PBEsol on r²SCAN geometries run on titanium monosilicide (space group Pnma), dissolved Sb, rich limits from the elemental reference phases or the onset of spontaneous vacancy formation, neglecting secondary compound phases (remark: the same calculation in r2SCAN missed its lab check) finished: equilibrium activation energy for diffusion by the Si vacancy mechanism, relative to its most stable site (Ti-rich limit) = 4.24 eV, equilibrium activation energy for diffusion by the Si vacancy mechanism, relative to its most stable site (Si-rich limit) = 5.95 eV